KPt2Si2 [I4/mmm], without spin polarization by DFT (r2SCAN) -> E_f -0.54 eV atom⁻¹
Sc2Fe2C3 [C2/m] by DFT (r2SCAN) -> E_f -0.29 eV atom⁻¹
copper chromite [I4_1md] by DFT (r2SCAN) -> E_f -1.95 eV atom⁻¹; vs lab value: CuCr2O4 (I41/amd): formation enthalpy -1293 kJ/mol (298 K)
MgAl2Te2Br2 [P3m1] by r2SCAN+rVV10 -> E_f -0.97 eV atom⁻¹